| Compound | Space group | Case | Method | Remark | Result |
|---|---|---|---|---|---|
| (100)-oriented LiF surface | - | ligand transfer F* + AlH(CH3)2 → H* + AlF(CH3)2, which hands H to a top Li atom (originally bonded to 5 F), 1.18 nm² supercell | rev-vdW-DF2//r²SCAN+rVV10 | r2SCAN+rVV10 missed its lab check on barriers; no saddle was found; the ligand ends on another atom | activation barrier (from the adsorbed state) 1.77 eV |
| α-cristobalite SiO2(101) slab with Si-H coverage of 4.9/nm² | - | Al atom (bonded to 3 Cl, and to O of the surface) of intact adsorbed AlCl3, adsorbed at an areal density of 0.61/nm² | r²SCAN ΔSCF on r²SCAN+rVV10 geometries | not checked against measurements | core-level Al 2p3/2 binding-energy shift (relative to Al bonded to 3 Cl in gaseous AlCl3) -1.96 eV; initial-state part of the Al 2p3/2 shift (relative to Al bonded to 3 Cl in gaseous AlCl3) -1.16 eV; final-state (screening) part of the Al 2p3/2 shift (relative to Al bonded to 3 Cl in gaseous AlCl3) -0.80 eV |
| an O vacancy with 2 N in place of 2 O beside it near the interface of amorphous Al2O3 on amorphous InGaZnO4 | - | 5.1 Å into the amorphous Al2O3 from interface 1 | TASK | one site in one model; the glass itself may hold the carrier; the defect moves or rebonds away from this site; an unsure charge correction; the same calculation in HSE06 missed its lab check | transition level above valence band of amorphous InGaZnO4 (+6/+5) 0.26 eV |
| Ga1 In1 O4 Zn1 | P2/m, no. 10 | Al_Zn–Vac_Zn center, no cation disorder, net spin moment per supercell 1 μB in charge state +2 and 0 μB in charge state +1 | r²SCAN + one-dimensional multiphonon theory with HSE06 coupling | one charge is never the lowest (negative U); from an extrapolated curve; other routes probably dominate; such values missed their lab check badly, and real capture can be far faster | direct multiphonon capture cross-section at 300 K (electron capture at charge +2) 5.4e-15 cm² |
| the reaction Ni(CH2CHCH2)(Cp)* → Ni(Cp)* + CH2CHCH2* on Ni/Si-terminated NiSi(111) precovered with 3.5 CH3 per nm² | - | 1.16 nm² cell | harmonic transition-state theory on r²SCAN+rVV10//rev-vdW-DF2 | the same calculation in rev-vdW-DF2 missed its lab check on clean surfaces' barriers; the layer rearranges into a higher form than its reference, and a lower one may exist; DFT didn't follow the whole path; may be too fast, as any rise to the separated fragments isn't counted | log10 of the forward rate constant in s⁻¹ (200 °C) 7.7; log10 of the forward rate constant in s⁻¹ (300 °C) 8.7; log10 of the forward rate constant in s⁻¹ (400 °C) 9.4; log10 of the reaction probability per collision from the gas (300 °C, if the layer doesn't block it) -0.1 |
| CuAu-ordered GaAlAs2 | P-4m2, no. 115 | Pt_i, chemically ordered alloy | r²SCAN with HSE06 band edges | a lower state may be missing; spin-orbit coupling matters here, and is left out; less sure for a partly filled d or f shell | transition level above valence band (+1/0) 0.27 eV; transition level below conduction band (+1/0) 1.58 eV |
| elementary step Al(N(CH3)2)(Cp)* → Al(Cp)* + N(CH3)2* on the Al/Ru termination of RuAl(110) | - | - | r²SCAN+rVV10//rev-vdW-DF2 | this method puts whole depositions too far uphill; an adsorbate's ring lies on the surface, and has nearly left its metal; the slab's lower magnetic state isn't used | reaction energy (each species adsorbed separately) 0.67 eV |
| amorphous In-Zn-O with In:Zn = 5:1 | - | O atom (bonded to 1 In and 3 Zn; 2.82 Å from the defect) at an O vacancy holding one H (charge +1; as H on metal; the missing O was bonded to 3 In; nearest metals In at 2.0 Å, In at 2.0 Å, In at 2.2 Å, Zn at 3.3 Å and In at 3.6 Å) | r2SCAN meta-GGA | not checked against measurements; a learned potential made the glass; without the cell's charged background, about 0.2 eV higher per unit of positive charge; with the core hole its sign may differ | initial-state O 1s binding-energy shift (relative to its element's mean in the defect-free film) 0.01 eV; initial-state O 1s binding-energy shift (relative to the same atom without the defect) 0.20 eV |
| Mo_6 on bare Si(100)-p(2×2) featuring buckled surface dimers, no passivation | - | most stable configuration found, no reaction with the surface | HSE06+D3(BJ)//r²SCAN+rVV10 | the same calculation in r2SCAN+rVV10 missed its lab check; may include a change of the surface itself; an atom lies within the surface; rests on an intact structure that is metastable against reacting with the surface; the heaped form may be barely stable, or a saddle | binding energy per atom against free atoms (positive if bound) 4.63 eV; energy to split into adsorbed clusters of 4 and 2 atoms 0.33 eV |
| reaction AlH(N(CH3)2)2* → Al(N(CH3)2)2* + H* on Al-terminated D023-ZrAl3(110) | - | - | r²SCAN+rVV10//rev-vdW-DF2 | the same calculation in rev-vdW-DF2 missed its lab check | activation barrier from the adsorbed reactant 0.44 eV; energy of the transition state relative to the gas-phase reactant -2.86 eV |
| N3 Ta4 | I4/mmm, no. 139 | bound F–vacancy pair, with the vacancy on the N site,, minimum-energy site among the crystallographically distinct N positions | r2SCAN meta-GGA | not checked against measurements; includes the vacancy's move to another kind of site | log10 of the vacancies per host atom needed to trap half of the F (100 °C) -14.9; log10 of the vacancies per host atom needed to trap half of the F (400 °C) -8.2; log10 of the vacancies per host atom needed to trap half of the F (800 °C) -5.0 |
| elementary step CH3* → CH2* + H* at the Co/Si-terminated (110) surface of CoSi2 | - | - | harmonic transition-state theory on RPBE//rev-vdW-DF2 | - | log10 of the forward rate constant in s⁻¹ (200 °C) 5.9; log10 of the forward rate constant in s⁻¹ (300 °C) 7.1; log10 of the forward rate constant in s⁻¹ (400 °C) 7.9; log10 of the backward rate constant in s⁻¹ (300 °C, per site at unit coverages) 7.4 |
| cubic AlSb | - | H_i, q = +1 | PBEsol (partly with r²SCAN force constants) + T-matrix | not checked against measurements; the defect's scattering is probably a little low; a charged defect's resonance can depend on the cell's size; rough, as an atom is too loosely held to be harmonic | lowest resonant phonon-scattering frequency (sharp or broad, from the scattering phase shifts) 1.3 THz |
| polar o-Hf0.5Zr0.5O2 co-doped on the cation sublattice with La (12.5%) and W (6.25%) | - | stress-free, single Hf13Zr13La4W2O64 special quasirandom structure, collective polarization reversal through the Pbcm intermediate with oxygen crossing the cation planes | DFT-LDA | not checked against measurements | switching barrier 149.2 meV per formula unit; energy of the reversed state relative to the start, with the dopants left in place 0.7 meV per formula unit; spontaneous polarization (half the charge switched along c) 74.6 μC/cm² |
| a single S adatom on bare ZrN(100) | - | - | RPBE | the same calculation in r2SCAN+rVV10 missed its lab check on barriers; the program warned about an electronic state | hopping diffusion barrier in the easiest direction 0.115 eV |
| the intermediate in the aqueous cleavage of the Si-O bond of Si(CH3)2(OH)-OSi(OH)3 (a cluster model of a low-k organosilicate) by two HF | - | 3 further explicit waters, etchant at 1 mol/L, its parts already together, associative path; at this point: adduct | ωB97M-V/SMD//B3LYP-D4 | - | Si-O Wiberg bond order (bond to the leaving group) 0.72; intrinsic atomic orbital charge on the central Si 1.70 e; intrinsic atomic orbital charge on the leaving O -1.00 e; Si-F Wiberg bond order (new bond) 0.41 |
| crystalline BiRh(O2CCF3)4 | - | molecular crystal, Pna2₁ (No. 33), 4 formula units per cell | rev-vdW-DF2 | this method missed its lab check on differences between like compounds; this functional's sublimation energies depend on the pseudopotentials | static sublimation energy (no vibrations) 136.7 kJ/mol; sublimation enthalpy at 298 K (estimated as the static energy minus 2RT) 131.8 kJ/mol; energy to separate the crystal into unrelaxed molecules 149.0 kJ/mol; energy change of a free molecule on relaxing from its shape in the crystal -12.3 kJ/mol |
| gas-phase dissociative ionization e⁻ + Ta(OEt)2 → Ta(OEt)⁺ + OEt + 2 e⁻ | - | - | CCSD(T)//ωB97X-D3(BJ) | not checked against measurements; a ground state's spin is unsure; a structure keeps a stray imaginary mode | thermochemical threshold energy at 0 K 12.01 eV |
| 4H-SiC | P63mc | Be on Si's site next to interstitial O, in its lowest form at each charge | DD-r²SCAN | its two charges lie on unlike sites or axes; not checked against measurements | transition level above valence band (-1/-2) 2.06 eV; pressure coefficient of the transition level's height above the valence band (-1/-2) -3 meV/GPa; pressure coefficient of the transition level's depth below the conduction band (-1/-2) 6 meV/GPa |
| monoclinic ZrO2 | - | Nb_Zr, N↑ − N↓ equivalent to 0 μB at q = +1 and 1 μB at q = 0 | DD-r²SCAN | such values missed their lab check | relaxation energy (charge +1, from the geometry of charge 0) 0.93 eV; Huang Rhys factor (charge +1, from the geometry of charge 0) 14; effective phonon energy (charge +1, along the +1/0 configuration coordinate) 61 meV; relaxation energy (charge 0, from the geometry of charge +1) 0.94 eV; Huang Rhys factor (charge 0, from the geometry of charge +1) 14; effective phonon energy (charge 0, along the +1/0 configuration coordinate) 59 meV |
| amorphous 4:1:1 indium-gallium-zinc oxide | - | O atom (bonded to 1 In, 1 Ga and 1 Zn; to 3 In and 1 Ga without the defect; 2.33 Å from the defect) at an O vacancy with one H 4.1 Å away (charge -1; as H on metal; the missing O was bonded to 3 In and 1 Ga; the metals nearest to the vacant site are In at 1.6 Å, In at 1.7 Å, In at 2.5 Å, In at 3.3 Å and In at 3.4 Å) | LAK on r²SCAN geometries | such values missed their lab check; a learned potential made the glass; it may ionize in a larger cell; metals trap two of the electrons, and in HSE06 such forms are almost never as stable as charge +1 | quadrupole coupling C_Q of ¹⁷O 2.68 MHz |
| F-terminated m-HfO2(-111) (18.3 F nm⁻²) | - | surface F atom (bonded to Hf, and to Al of the adsorbate; 0.5 Å below the adsorbate-free surface's top heavy atom) beside intact adsorbed AlMe2(OiPr), adsorbed at an areal density of 0.76/nm² | r²SCAN+rVV10 | the surface is metastable, as it has a lower form; a bond of the surface opens | bond length F-Hf 2.16 Å; bond length F-Al (to the adsorbate) 1.83 Å |
| the reaction Si3H8* + Cl* → SiH3SiH2SiH2* + HCl* on Si-terminated NbSi2(10-12) precovered with 9.1 Cl per nm² | - | 1.53 nm² cell | RPBE//rev-vdW-DF2 | not checked against measurements; the surface itself rearranges; an adsorbed state may be short-lived; it may split as it lands; the layer rearranges into a higher form than its reference, and a lower one may exist; the layer rearranges into a lower form than its reference; the layer has a lower arrangement that the search missed; the search may have missed a lower arrangement of the layer; may include a further rebuilding of the surface | reaction energy (each species adsorbed separately) 0.53 eV |
| corundum (Al2O3) | - | W_i, N↑ − N↓ equivalent to 2 μB at q = +2 and 1 μB at q = +1 | DD-r²SCAN | such barriers missed their lab check, and real ones can be far lower | Marcus capture barrier (electron capture at charge +2) 1.15 eV |